Calculated properties

Ga8NAs7 in #146, neutral gallium monovacancy (site 3 of 4), calculated in a cell of 32 atoms
functional: r2SCAN
mean outward shift of the defect site's first shell of neighbours: -0.227 Å
largest shift of a host atom: 0.802 Å

Pd6CuGa in P4/mmm, neutral Pd-on-Ga antisite, 32-atom cell
functional: r2SCAN
mean outward shift of the defect site's first shell of neighbours: 0.030 Å
largest shift of a host atom: 0.038 Å

Zr3Co4Ge2Si2 in #71, neutral zirconium monovacancy (12-fold site), calculated in a cell of 33 atoms
functional: r2SCAN
mean outward shift of the defect site's first shell of neighbours: -0.042 Å
largest shift of a host atom: 0.160 Å

InGa3Al4As8 in #5, neutral antisite aluminum on the gallium sublattice (site 1 of 2), calculated in a cell of 32 atoms
functional: r2SCAN
mean outward shift of the defect site's first shell of neighbours: -0.004 Å
largest shift of a host atom: 0.007 Å

Sr2AuZn3 in #69, neutral zinc monovacancy (site 2 of 2), calculated in a cell of 36 atoms
functional: r2SCAN
mean outward shift of the defect site's first shell of neighbours: 0.109 Å
largest shift of a host atom: 0.140 Å

TiIrO4 in Pmn21, neutral Ir-on-Ti antisite, 48-atom cell
functional: r2SCAN
mean outward shift of the defect site's first shell of neighbours: 0.031 Å
largest shift of a host atom: 0.060 Å

Ba2In4GeSn3 in #115, neutral antisite germanium on the indium sublattice (site 1 of 3), calculated in a cell of 30 atoms
functional: r2SCAN
mean outward shift of the defect site's first shell of neighbours: -0.101 Å
largest shift of a host atom: 0.105 Å

Ti2Zr2MoC5 in #160, neutral carbon monovacancy (site 5 of 5), calculated in a cell of 40 atoms
functional: r2SCAN
mean outward shift of the defect site's first shell of neighbours: 0.083 Å
largest shift of a host atom: 0.133 Å

Nb2Mo2S7Se in #6, neutral sulfur monovacancy (site 1 of 7), calculated in a cell of 24 atoms
functional: r2SCAN+D3(BJ)
mean outward shift of the defect site's first shell of neighbours: 0.069 Å
largest shift of a host atom: 0.214 Å

WFeIr6 in #123, neutral antisite iridium on the iron sublattice, calculated in a cell of 32 atoms
functional: PBEsol
mean outward shift of the defect site's first shell of neighbours: 0.007 Å
largest shift of a host atom: 0.007 Å

Ga7As4Sb3 in #8, neutral gallium monovacancy (site 3 of 7), calculated in a cell of 28 atoms
functional: r2SCAN
mean outward shift of the defect site's first shell of neighbours: -0.337 Å
largest shift of a host atom: 0.819 Å

Cd3Ga2HfO8 in #8, neutral oxygen monovacancy (site 2 of 8), calculated in a cell of 28 atoms
functional: HSE06
mean outward shift of the defect site's first shell of neighbours: 0.035 Å
largest shift of a host atom: 0.552 Å

CaNi4Sb2 in P42/mnm, neutral Ca vacancy, 28-atom cell
functional: r2SCAN
mean outward shift of the defect site's first shell of neighbours: -0.045 Å
largest shift of a host atom: 0.324 Å

MgPt5Ag2 in #12, neutral magnesium monovacancy, calculated in a cell of 32 atoms
functional: r2SCAN
mean outward shift of the defect site's first shell of neighbours: -0.055 Å
largest shift of a host atom: 0.065 Å

La8GeSe4S3 in R-3m, neutral La vacancy (next to 3 S and 3 Se), 32-atom cell
functional: r2SCAN
mean outward shift of the defect site's first shell of neighbours: 0.083 Å
largest shift of a host atom: 0.125 Å

Ge4SSeTe2 in #160, neutral antisite germanium on the selenium sublattice, calculated in a cell of 32 atoms
functional: PBEsol
mean outward shift of the defect site's first shell of neighbours: -0.126 Å
largest shift of a host atom: 0.136 Å

Ti2TaW2N5 in P3m1, neutral W vacancy (site 2 of 2), 40-atom cell
functional: r2SCAN
mean outward shift of the defect site's first shell of neighbours: 0.074 Å
largest shift of a host atom: 0.181 Å

CuPbF6 in #2, neutral antisite lead on the copper sublattice, calculated in a cell of 32 atoms
functional: PBEsol
mean outward shift of the defect site's first shell of neighbours: 0.338 Å
largest shift of a host atom: 0.487 Å

Mg2Cr3GaS8 in #166, neutral antisite chromium on the magnesium sublattice, calculated in a cell of 28 atoms
functional: r2SCAN
remark: not the ground state
mean outward shift of the defect site's first shell of neighbours: -0.041 Å
largest shift of a host atom: 0.043 Å

W4Mo in I4/m, neutral W-on-Mo antisite, 25-atom cell
functional: r2SCAN
mean outward shift of the defect site's first shell of neighbours: 0.002 Å
largest shift of a host atom: 0.002 Å

isokite (CaMgPO4F), neutral phosphorus monovacancy, calculated in a cell of 48 atoms
functional: r2SCAN
mean outward shift of the defect site's first shell of neighbours: -0.270 Å
largest shift of a host atom: 1.467 Å

Hf2PdAg3 in #99, neutral hafnium monovacancy (next to 9 Ag and 1 Pd), calculated in a cell of 24 atoms
functional: r2SCAN
mean outward shift of the defect site's first shell of neighbours: -0.083 Å
largest shift of a host atom: 0.201 Å

Hf2RuSi2 in C2/m, neutral Ru vacancy, 30-atom cell
functional: r2SCAN
mean outward shift of the defect site's first shell of neighbours: -0.135 Å
largest shift of a host atom: 0.205 Å

HfTiMoCu in #99, neutral hafnium monovacancy, calculated in a cell of 32 atoms
functional: r2SCAN
remark: doubtful: a label or description may not fit the structure that was computed
mean outward shift of the defect site's first shell of neighbours: -0.015 Å

InGa5AlSb7 in #8, neutral gallium monovacancy (site 3 of 5), calculated in a cell of 28 atoms
functional: r2SCAN
mean outward shift of the defect site's first shell of neighbours: -0.308 Å
largest shift of a host atom: 0.517 Å

SrYBS4 in #11, neutral boron monovacancy, calculated in a cell of 28 atoms
functional: r2SCAN
mean outward shift of the defect site's first shell of neighbours: -0.031 Å
largest shift of a host atom: 0.466 Å

Ca2Pt2Ge in #43, neutral platinum monovacancy, calculated in a cell of 30 atoms
functional: r2SCAN
mean outward shift of the defect site's first shell of neighbours: 0.004 Å
largest shift of a host atom: 0.110 Å

SrAuZnGa2 in I-4m2, neutral Ga vacancy, 25-atom cell
functional: r2SCAN
mean outward shift of the defect site's first shell of neighbours: -0.246 Å
largest shift of a host atom: 0.353 Å

NbCo4Cu in F-43m, neutral Co-on-Cu antisite, 24-atom cell
functional: r2SCAN
mean outward shift of the defect site's first shell of neighbours: -0.008 Å
largest shift of a host atom: 0.015 Å

SnGe6Si in #8, neutral silicon monovacancy (next to 4 Ge), calculated in a cell of 48 atoms
functional: r2SCAN
remark: doubtful: a label or description may not fit the structure that was computed
mean outward shift of the defect site's first shell of neighbours: -0.526 Å

Ca2Cu3Ge in #194, neutral copper monovacancy, calculated in a cell of 36 atoms
functional: r2SCAN
mean outward shift of the defect site's first shell of neighbours: 0.027 Å
largest shift of a host atom: 0.188 Å

Ti3In in #225, neutral antisite indium on the titanium sublattice (next to 4 In and 4 Ti), calculated in a cell of 32 atoms
functional: r2SCAN
mean outward shift of the defect site's first shell of neighbours: 0.073 Å
largest shift of a host atom: 0.082 Å